Relaxed structures from a DFT study of a Si dangling bond (backed by two Si and one O) near the interface of HfSiO4 on Si(001)

They can include metastable forms and reference structures, such as a clean host or a free molecule. Learned potentials proposed many of the starting structures, and made any amorphous part.

A reaction's end (H5Hf19O88Si123, charge -1), relaxed in r2SCAN:
235
Lattice="10.8885 0 0 0 10.8885 0 -1.2979 0.0441 32.6726" pbc="T T T"
O 9.251 1.435 0.135
O 1.208 3.943 0.06
O 3.592 6.819 0.06
Si 4.829 5.779 0.43
Si 5.631 10.251 0.44
Si 0.254 5.231 0.454
Si 8.11 2.506 0.631
Si 7.437 8.657 0.62
Si 10.355 0.353 0.685
Si 2.284 2.893 0.747
Si 2.555 7.93 0.722
Si 9.331 4.188 1.73
Si 6.484 1.246 1.76
Si 6.454 6.879 1.789
Si 3.846 9.536 1.848
Si 3.849 4.159 1.901
Si 9.194 9.576 1.879
Si 1.046 1.419 2.04
Si 1.107 6.734 2.057
Si 5.194 2.693 3.148
Si 7.891 5.496 3.087
Si 10.562 8.18 3.222
Si 2.47 10.892 3.228
Si 7.859 0.032 3.276
Si 10.583 2.852 3.288
Si 5.128 8.157 3.278
Si 2.508 5.436 3.384
Si 6.565 4.093 4.497
Si 3.809 1.393 4.574
Si 9.226 1.431 4.6
Si 9.193 6.825 4.566
Si 1.084 9.532 4.571
Si 6.503 9.54 4.618
Si 1.082 4.109 4.685
Si 3.824 6.836 4.698
Si 10.614 0.039 5.919
Si 5.219 5.436 5.944
Si 5.148 0.031 5.957
Si 2.445 2.716 5.982
Si 7.879 2.776 5.954
Si 10.576 5.495 5.963
Si 2.426 8.205 5.991
Si 7.865 8.177 5.966
Si 1.075 1.364 7.338
Si 6.52 1.398 7.301
Si 3.822 4.101 7.302
Si 9.237 4.122 7.338
Si 1.052 6.845 7.324
Si 6.53 6.809 7.348
Si 3.792 9.571 7.346
Si 9.252 9.559 7.286
Si 7.882 0.022 8.645
Si 2.441 5.474 8.643
Si 2.428 0.022 8.721
Si -0.288 2.745 8.687
Si 5.172 2.751 8.669
Si 7.893 5.473 8.724
Si -0.291 8.21 8.677
Si 5.155 8.188 8.694
Si 3.822 1.404 10.034
Si 9.224 1.367 10.03
Si 1.101 4.12 10.024
Si 3.769 6.826 10.045
Si 6.55 9.546 10.042
Si 6.51 4.101 10.061
Si 9.244 6.87 10.06
Si 1.057 9.541 10.071
Si 5.186 0.038 11.379
Si 7.848 2.702 11.404
Si 2.492 2.79 11.386
Si -0.257 5.5 11.374
Si 5.135 5.475 11.403
Si 2.419 8.176 11.439
Si -0.349 10.869 11.403
Si 7.918 8.232 11.454
Si 1.1 1.371 12.611
Si 9.243 4.116 12.656
Si 6.505 6.835 12.742
Si 3.839 9.559 12.732
Si 6.465 1.385 12.825
Si 3.813 4.144 12.834
Si 1.045 6.834 12.836
Si 9.135 9.67 12.897
Si -0.219 2.758 13.912
Si 2.435 0.048 14.007
Si 7.844 5.398 14.035
Si -0.364 8.22 14.144
Si 5.183 8.221 14.14
Si 5.136 2.749 14.234
Si 2.446 5.496 14.203
Si 7.636 0.177 14.478
Si 9.367 1.483 15.324
Si 1.052 4.034 15.417
Si 9.09 6.818 15.418
Si 1.15 9.563 15.405
H 6.616 1.087 15.496
Si 3.681 1.372 15.501
Si 6.605 4.045 15.557
Si 3.862 6.865 15.552
Si 6.517 9.402 15.736
Si -0.099 0.208 16.628
Si -0.503 5.306 16.579
Si 5.609 5.818 16.713
Si 8.377 2.988 16.797
Si 2.757 8.542 16.814
Si 4.947 10.799 16.808
Si 2.036 2.445 16.88
Si 7.312 7.465 16.891
O 9.346 4.246 17.287
O 0.932 1.276 17.429
O 3.835 9.671 17.56
H 9.998 10.355 17.64
O 0.324 6.191 17.667
O 5.362 0.833 18.116
O 8.208 2.07 18.114
H 5.213 5.438 18.091
O 2.093 8.193 18.28
O 2.4 3.006 18.361
O 7.629 7.489 18.511
Hf 0.584 7.172 19.299
O 3.152 0.653 19.632
Si 4.785 1.005 19.604
O -0.32 0.461 19.84
O 9.911 8.565 19.773
Hf 3.198 9.415 19.824
Hf 1.514 2.092 19.934
Hf 8.835 1.737 19.95
O 9.82 5.889 20.019
O -0.12 3.26 20.142
O 4.15 7.736 20.11
O 5.092 2.449 20.242
O 7.519 0.388 20.305
O 4.324 5.05 20.259
O 1.935 6.254 20.328
O 1.275 9.237 20.314
Hf 8.247 7.287 20.36
O 8.322 3.648 20.473
Si -0.227 9.85 20.497
O 5.205 10.539 20.467
Si 9.72 4.391 20.727
Si 3.503 6.372 20.741
Si 4.226 3.616 21.004
O 2.688 3.161 21.078
O 7.594 8.984 21.27
Si 6.622 10.364 21.431
O 7.042 6.225 21.664
O 1.377 0.953 21.883
O 3.166 9.759 22.046
O 9.333 1.666 22.117
O -0.621 9.901 22.064
O 9.971 4.733 22.304
O 3.604 6.566 22.325
O 9.288 7.361 22.367
O 4.885 3.883 22.501
O 5.734 9.247 22.607
Si 2.659 0.292 22.698
O 6.911 0.565 22.653
O 3.828 1.35 22.921
Si 8.012 1.668 23.122
Si 9.654 6.03 23.232
Hf 7.334 8.003 23.19
Hf -0.185 0.4 23.299
Hf 6.541 5.045 23.316
Hf 4.113 8.204 23.302
O 7.316 3.103 23.372
O 5.726 6.965 23.893
O 2.064 7.995 24.018
O 8.241 5.88 24.061
O 1.849 10.898 24.093
Hf 4.576 2.676 24.187
O 0.029 6.181 24.208
O 8.895 0.993 24.356
O 7.837 9.129 24.669
Si 1.336 6.82 24.886
O 5.682 1.303 25.015
O -0.235 10.023 24.952
O 5.618 4.384 25.173
O 2.439 5.667 25.215
O 3.967 9.203 25.161
O 3.014 3.114 25.324
Hf 1.739 9.437 25.71
Hf 8.861 10.319 25.787
Si 2.531 4.388 26.202
O 0.967 7.683 26.208
Si 5.912 1.095 26.577
Si 4.527 9.264 26.685
O 7.446 0.673 26.922
O 1.072 4.272 26.932
O -1.053 1.181 26.951
O 5.658 8.166 27.061
O 5.057 10.728 27.075
Hf 5.713 4.418 27.203
O 1.215 10.638 27.209
O 5.627 2.49 27.307
O 3.59 4.607 27.444
O 8.989 9.176 27.405
O 3.165 9.096 27.528
O 7.633 4.712 27.731
Si 0.214 0.777 27.815
O 1.135 2.016 28.398
O 5.195 6.143 28.64
Si 5.807 7.65 28.617
Hf 8.413 1.094 28.675
Hf 0.606 4.096 28.778
O 9.576 3.207 28.886
Si 8.482 8.89 28.902
Si 8.652 4.599 28.982
O 7.392 7.676 28.992
O 3.541 0.845 29.061
O -0.917 5.611 29.055
O -0.581 0.296 29.179
O 5.255 3.805 29.547
O 7.847 10.264 29.469
Si 2.314 1.696 29.579
O 1.626 5.718 29.637
O 4.917 8.565 29.587
Hf 3.688 5.045 29.695
Hf 3.357 9.774 29.659
O 7.181 2.075 29.781
O -1.079 8.506 29.82
O 2.414 3.31 29.892
O 1.623 8.776 29.925
O 7.729 4.553 30.325
Si 6.555 3.4 30.428
Hf 0.186 7.017 30.4
O 1.578 0.676 30.612
Hf 0.201 10.103 30.742
O 3.981 5.393 31.583
O 3.855 10.263 31.558
O -0.945 6.101 31.718
H 6.565 8.297 31.923
O 6.12 3.194 31.961
O -1.042 10.797 32.038
O 0.405 8.429 32.057
H 1.693 2.236 32.328

A reaction's end (H5Hf19O88Si123, charge -1), relaxed in HSE06:
235
Lattice="10.8885 0 0 0 10.8885 0 -1.2979 0.0441 32.6726" pbc="T T T"
O 1.203 3.95 0.096
O 3.601 6.828 0.09
O 9.259 1.439 0.163
Si 4.83 5.782 0.443
Si 0.252 5.237 0.473
Si 5.628 10.257 0.454
Si 8.116 2.509 0.642
Si 7.433 8.67 0.645
Si 10.357 0.355 0.706
Si 2.555 7.934 0.732
Si 2.282 2.901 0.767
Si 9.331 4.196 1.741
Si 6.486 1.251 1.768
Si 6.454 6.886 1.8
Si 3.849 4.168 1.915
Si 3.845 9.542 1.859
Si 9.19 9.587 1.9
Si 1.046 1.426 2.058
Si 1.107 6.743 2.069
Si 7.892 5.506 3.092
Si 2.474 0.011 3.236
Si 5.199 2.702 3.153
Si 10.563 8.19 3.23
Si 7.856 0.046 3.287
Si 10.583 2.863 3.295
Si 5.127 8.166 3.282
Si 2.511 5.448 3.392
Si 6.568 4.105 4.499
Si 3.812 1.404 4.577
Si 9.226 1.446 4.605
Si 9.194 6.835 4.566
Si 1.085 9.543 4.573
Si 6.5 9.551 4.619
Si 1.084 4.121 4.686
Si 3.826 6.848 4.701
Si 10.617 0.054 5.914
Si 5.223 5.45 5.94
Si 5.149 0.044 5.958
Si 2.449 2.73 5.977
Si 7.881 2.792 5.955
Si 10.579 5.51 5.958
Si 2.428 8.218 5.988
Si 7.866 8.19 5.957
Si 1.078 1.379 7.33
Si 6.519 1.415 7.296
Si 3.825 4.117 7.291
Si 9.243 4.138 7.331
Si 6.536 6.825 7.34
Si 1.054 6.859 7.316
Si 3.792 9.584 7.34
Si 9.25 9.575 7.27
Si 7.886 0.039 8.629
Si 2.445 5.488 8.628
Si 2.434 0.043 8.709
Si -0.28 2.763 8.676
Si 5.173 2.773 8.658
Si 7.897 5.486 8.71
Si -0.294 8.229 8.654
Si 5.159 8.204 8.68
Si 3.825 1.428 10.022
Si 9.218 1.395 10.01
Si 1.111 4.136 10.011
Si 6.512 4.122 10.047
Si 3.775 6.841 10.022
Si 9.259 6.878 10.037
Si 1.057 9.555 10.04
Si 6.545 9.577 10.023
Si -0.32 0.031 11.363
Si 5.189 0.073 11.368
Si 7.853 2.733 11.392
Si 2.498 2.808 11.378
Si -0.243 5.515 11.357
Si 5.141 5.497 11.385
Si 2.42 8.195 11.396
Si 7.89 8.216 11.407
Si 1.099 1.407 12.617
Si 9.247 4.145 12.639
Si 6.489 6.858 12.739
Si 3.82 9.589 12.68
Si 6.492 1.405 12.823
Si 3.838 4.15 12.816
Si 1.089 6.834 12.799
Si 9.231 9.587 12.786
Si -0.235 2.786 13.913
Si 2.445 0.071 13.984
Si 7.849 5.424 14.01
Si -0.313 8.186 14.127
Si 5.149 8.28 14.087
Si 5.172 2.796 14.24
Si 2.494 5.516 14.189
Si 7.825 10.896 14.176
Si 9.3 1.472 15.267
Si 1.062 4.08 15.386
Si 9.06 6.867 15.37
Si 1.154 9.581 15.367
Si 3.677 1.414 15.484
Si 3.92 6.887 15.533
Si 6.596 4.161 15.586
Si 6.508 9.491 15.604
Si -0.52 5.348 16.511
Si -0.12 0.227 16.562
Si 5.768 6.054 16.727
Si 2.019 2.481 16.849
Si 8.349 3.005 16.764
Si 2.754 8.531 16.773
Si 4.909 10.796 16.778
Si 7.606 7.831 17.01
O 9.377 4.225 17.185
O 0.912 1.307 17.315
H 8.616 8.902 17.384
O 3.843 9.66 17.495
O 0.275 6.213 17.636
H 10.019 10.389 17.607
H 5.232 5.572 18.027
O 5.362 0.803 18.091
O 8.217 2.1 18.093
O 2.096 8.2 18.243
O 2.368 2.99 18.347
O 7.522 7.299 18.62
Hf 0.585 7.163 19.272
O 3.164 0.64 19.61
Si 4.797 0.987 19.587
O -0.334 0.437 19.822
O 9.905 8.529 19.783
Hf 3.195 9.402 19.819
Hf 8.833 1.726 19.935
Hf 1.537 2.097 19.951
O 9.859 5.867 20.053
O 4.151 7.732 20.076
O 5.099 2.433 20.221
O -0.104 3.239 20.175
O 7.514 0.381 20.3
O 4.351 5.042 20.257
O 1.959 6.242 20.273
O 1.268 9.219 20.281
Hf 8.254 7.238 20.392
O 8.347 3.636 20.477
Si -0.236 9.827 20.478
O 5.209 10.525 20.456
Si 3.516 6.366 20.708
Si 9.741 4.373 20.755
Si 4.256 3.61 20.996
O 2.719 3.157 21.074
O 7.594 8.963 21.284
Si 6.626 10.341 21.423
O 7.056 6.203 21.727
O 1.38 0.943 21.872
O 3.158 9.745 22.032
O -0.605 9.884 22.046
O 9.323 1.637 22.108
O 9.963 4.713 22.335
O 3.601 6.581 22.29
O 9.284 7.344 22.435
O 4.901 3.859 22.499
O 6.912 0.535 22.65
O 5.725 9.225 22.605
Si 2.653 0.273 22.689
O 3.813 1.331 22.933
Si 8.009 1.64 23.116
Hf 7.324 7.989 23.203
Hf -0.192 0.38 23.285
Hf 6.558 5.019 23.345
Si 9.649 6.004 23.275
Hf 4.114 8.183 23.311
O 7.313 3.07 23.377
O 5.716 6.949 23.905
O 2.066 7.969 24.034
O 8.248 5.831 24.113
O 1.832 10.875 24.073
Hf 4.562 2.662 24.186
O 0.04 6.139 24.233
O 8.897 0.969 24.345
O 7.826 9.107 24.692
Si 1.335 6.801 24.906
O -0.245 10.012 24.944
O 5.659 1.296 25.03
O 5.612 4.358 25.185
O 2.446 5.664 25.247
O 3.943 9.199 25.179
O 3.009 3.111 25.328
Hf 1.72 9.43 25.701
Hf 8.853 10.303 25.786
Si 2.533 4.375 26.217
O 0.956 7.678 26.211
Si 5.905 1.082 26.585
Si 4.503 9.263 26.699
O 7.438 0.654 26.921
O 1.079 4.256 26.946
O -1.068 1.175 26.963
O 5.624 8.157 27.075
O 5.049 10.721 27.089
Hf 5.712 4.402 27.213
O 1.204 10.65 27.187
O 5.644 2.475 27.323
O 8.987 9.177 27.418
O 3.593 4.585 27.46
O 3.148 9.105 27.549
O 7.629 4.707 27.742
Si 0.204 0.771 27.817
O 1.12 2.005 28.415
Si 5.786 7.643 28.626
Hf 8.406 1.085 28.673
O 5.183 6.132 28.65
Hf 0.598 4.087 28.786
O 9.57 3.202 28.888
Si 8.47 8.888 28.908
Si 8.648 4.589 28.987
O 7.371 7.685 28.993
O 3.517 0.833 29.086
O -0.922 5.598 29.069
O -0.588 0.285 29.18
O 7.846 10.261 29.478
Si 2.293 1.685 29.596
O 5.257 3.801 29.566
O 4.896 8.546 29.603
Hf 3.683 5.029 29.71
O 1.616 5.706 29.651
Hf 3.346 9.765 29.676
O 7.188 2.071 29.792
O -1.095 8.495 29.832
O 2.4 3.298 29.9
O 1.605 8.781 29.937
O 7.73 4.545 30.331
Si 6.561 3.392 30.437
Hf 0.173 7.01 30.407
O 1.556 0.674 30.633
Hf 0.181 10.097 30.751
O 3.967 5.387 31.599
O 3.851 10.261 31.577
O -0.945 6.1 31.738
O 6.133 3.19 31.971
H 6.566 8.315 31.951
O 0.408 8.421 32.064
O -1.044 10.785 32.068
H 1.682 2.249 32.341

A reaction's end (H5Hf19O88Si123, charge -1), relaxed in HSE06:
235
Lattice="10.8885 0 0 0 10.8885 0 -1.2979 0.0441 32.6726" pbc="T T T"
O 1.22 3.938 0.105
O 3.614 6.82 0.104
O 9.272 1.427 0.17
Si 4.842 5.772 0.443
Si 0.266 5.224 0.479
Si 5.638 10.244 0.456
Si 8.13 2.498 0.646
Si 10.369 0.341 0.716
Si 2.563 7.925 0.732
Si 7.446 8.658 0.65
Si 2.299 2.887 0.775
Si 6.502 1.236 1.776
Si 9.348 4.18 1.751
Si 6.47 6.87 1.805
Si 3.868 4.154 1.921
Si 3.86 9.526 1.866
Si 9.204 9.572 1.91
Si 1.063 1.41 2.066
Si 1.122 6.73 2.076
Si 7.91 5.491 3.102
Si 5.216 2.686 3.162
Si 10.579 8.175 3.241
Si 2.493 10.885 3.245
Si 7.873 0.03 3.298
Si 10.601 2.847 3.305
Si 5.145 8.149 3.289
Si 2.528 5.432 3.399
Si 6.588 4.087 4.51
Si 3.833 1.385 4.589
Si 9.248 1.427 4.617
Si 9.214 6.816 4.581
Si 1.107 9.525 4.584
Si 6.52 9.53 4.632
Si 1.105 4.102 4.697
Si 3.847 6.829 4.71
Si 10.642 0.036 5.927
Si 5.17 0.024 5.971
Si 2.47 2.71 5.992
Si 7.903 2.772 5.967
Si 5.245 5.429 5.952
Si 10.602 5.488 5.972
Si 2.45 8.198 5.999
Si 7.888 8.169 5.976
Si 6.545 1.392 7.31
Si 3.85 4.093 7.307
Si 9.266 4.115 7.346
Si 1.082 6.835 7.33
Si 9.282 9.553 7.285
Si 1.103 1.357 7.351
Si 6.558 6.799 7.358
Si 3.816 9.56 7.356
Si 7.917 0.016 8.642
Si 2.474 5.466 8.645
Si 2.462 0.016 8.73
Si -0.258 2.741 8.696
Si 5.199 2.747 8.674
Si 7.921 5.459 8.731
Si -0.264 8.204 8.671
Si 5.183 8.179 8.7
Si 3.86 1.398 10.043
Si 9.244 1.366 10.035
Si 1.135 4.117 10.027
Si 3.802 6.814 10.05
Si 6.581 9.549 10.034
Si 6.539 4.088 10.071
Si 9.286 6.853 10.052
Si 1.091 9.521 10.065
Si 5.234 0.037 11.386
Si 7.877 2.697 11.423
Si 2.517 2.777 11.384
Si -0.218 5.496 11.377
Si 5.175 5.468 11.411
Si 2.453 8.164 11.436
Si 7.926 8.196 11.424
Si -0.29 10.885 11.383
Si 1.133 1.369 12.628
Si 9.286 4.108 12.652
Si 3.872 9.559 12.705
Si 3.854 4.117 12.82
Si 1.095 6.819 12.841
Si 6.539 6.831 12.761
Si 9.263 9.555 12.818
Si 6.535 1.348 12.866
Si -0.231 2.714 13.921
Si 2.471 0.025 13.991
Si 7.905 5.4 14.032
Si 5.205 8.244 14.123
Si 5.17 2.74 14.232
Si 2.493 5.466 14.197
Si -0.267 8.21 14.197
Si 7.913 10.877 14.244
Si 9.438 1.379 15.371
Si 1.075 3.994 15.373
Si 9.144 6.811 15.436
Si 1.143 9.684 15.443
Si 3.679 1.368 15.495
Si 6.635 4.07 15.537
Si 3.883 6.879 15.522
Si 6.552 9.489 15.673
Si -0.454 5.239 16.572
Si 5.652 5.87 16.677
Si 8.37 2.933 16.751
Si 2.742 8.546 16.771
Si 4.916 10.783 16.814
Si -0.182 0.113 16.907
Si 2.028 2.441 16.889
Si 7.348 7.535 16.862
O 9.362 4.175 17.201
H -0.561 7.994 17.316
O 0.937 1.328 17.525
H -0.533 8.742 17.515
O 3.863 9.638 17.514
O 0.42 5.97 17.721
O 5.359 0.811 18.104
O 8.13 2.091 18.097
H 5.272 5.507 18.065
O 2.117 8.168 18.24
O 2.443 3.043 18.336
O 7.643 7.542 18.479
Hf 0.558 7.185 19.219
O 3.145 0.651 19.59
Si 4.771 1.012 19.591
O 9.895 8.549 19.846
Hf 3.184 9.421 19.824
O -0.376 0.481 19.857
Hf 8.79 1.75 19.929
Hf 1.482 2.087 19.854
O 9.78 5.901 19.983
O -0.146 3.266 20.103
O 4.135 7.746 20.109
O 5.063 2.464 20.209
O 4.261 5.066 20.24
O 1.255 9.294 20.234
O 7.464 0.418 20.311
O 1.889 6.339 20.333
Hf 8.232 7.306 20.348
O 8.307 3.663 20.457
Si -0.247 9.866 20.492
O 5.173 10.549 20.466
Si 9.707 4.404 20.692
Si 3.461 6.395 20.732
O 2.655 3.144 21.03
Si 4.179 3.624 20.97
O 7.559 8.999 21.264
Si 6.589 10.373 21.43
O 7.018 6.246 21.656
O 1.353 0.967 21.858
O 3.13 9.765 22.029
O 9.29 1.672 22.107
O -0.609 9.911 22.064
O 9.965 4.752 22.266
O 3.578 6.582 22.315
O 9.248 7.365 22.362
O 4.849 3.889 22.467
O 5.702 9.25 22.604
Si 2.626 0.304 22.672
O 6.887 0.551 22.664
O 3.799 1.35 22.913
Si 7.978 1.668 23.116
Si 9.629 6.031 23.209
Hf 7.307 8.011 23.178
Hf -0.207 0.428 23.278
Hf 6.513 5.053 23.284
Hf 4.086 8.208 23.302
O 7.258 3.092 23.355
O 5.703 6.967 23.878
O 8.22 5.856 24.035
O 2.04 7.996 24.018
O 1.818 10.909 24.067
Hf 4.56 2.682 24.16
O 0.003 6.185 24.187
O 8.87 1.006 24.348
O 7.831 9.116 24.668
Si 1.3 6.826 24.88
O -0.259 10.055 24.94
O 5.647 1.315 25.02
O 5.603 4.39 25.157
O 2.4 5.681 25.23
O 3.923 9.203 25.176
O 3.009 3.138 25.305
Hf 1.695 9.453 25.684
Hf 8.835 10.326 25.774
Si 2.519 4.393 26.199
O 0.92 7.702 26.186
Si 5.887 1.101 26.575
Si 4.487 9.275 26.696
O 7.419 0.669 26.919
O 1.073 4.254 26.941
O 9.808 1.18 26.966
O 5.614 8.172 27.069
O 5.031 10.737 27.073
Hf 5.704 4.423 27.18
O 1.191 10.652 27.191
O 5.625 2.498 27.308
O 3.585 4.609 27.438
O 8.973 9.199 27.41
O 3.14 9.112 27.554
O 7.62 4.713 27.728
Si 0.191 0.772 27.819
O 1.11 2.005 28.415
O 5.182 6.135 28.638
Si 5.781 7.647 28.616
Hf 8.393 1.084 28.671
Hf 0.589 4.087 28.779
O 9.559 3.205 28.881
Si 8.464 8.893 28.899
Si 8.636 4.591 28.976
O 7.368 7.688 28.978
O 3.514 0.834 29.087
O -0.932 5.6 29.063
O -0.599 0.287 29.184
O 7.836 10.261 29.48
Si 2.287 1.686 29.593
O 5.243 3.8 29.577
O 1.606 5.706 29.648
O 4.893 8.545 29.602
Hf 3.68 5.03 29.701
Hf 3.342 9.764 29.676
O 7.177 2.073 29.788
O -1.101 8.495 29.824
O 2.394 3.3 29.891
O 1.601 8.778 29.936
O 7.719 4.55 30.32
Si 6.553 3.394 30.436
Hf 0.163 7.004 30.402
O 1.552 0.671 30.629
Hf 0.18 10.091 30.747
O 3.967 5.385 31.593
O 3.854 10.254 31.582
O -0.939 6.084 31.741
O 6.147 3.186 31.978
H 6.583 8.301 31.958
O 0.414 8.408 32.064
O -1.034 10.769 32.078
H 1.698 2.234 32.348
